Computed values

According to LDA, NbW3Se7Te (P3m1) has a density of states within about 0.4 eV of the Fermi level of 0.270 states/eV per atom. At the HSEsol level, rhombohedral MoNi3 (R-3m) (lattice fixed to that of MoPd3) shows a net moment of 0.65 μB/atom. According to PBEsol, Ga3AlBSb5 (R3m) (+1% biaxial strain in the (0001) plane) has a calculated band gap of 0.00 eV. According to WC, tetragonal CuFeS2 (P-4m2) (lattice fixed to that of CuAlS2) has a net moment of 0.96 μB/atom. According to r²SCAN, orthorhombic In2LaO4 (Cmcm) has an energy of formation of -2.19 eV/atom. At the PBEsol level, Cs4Cu2PBi (Amm2) (remark: without LO-TO splitting) shows a top optical phonon of 364 cm-1. At the r²SCAN level, orthorhombic Ag2CaGa4Y (Amm2) shows a longest distance from Y to its first shell of neighbours of 3.860 Å. According to PET-MAD-S 1.6 (machine-learned potential), rhombohedral HgMg3Te5Zn (R3m) has a shear modulus (Hill average) of 13.92 GPa, a Young's modulus (Hill average) of 37.19 GPa, an elastic constant C11 of 59.75 GPa, an elastic constant C12 of 28.07 GPa, an elastic constant C13 of 24.12 GPa and an elastic constant C33 of 67.65 GPa.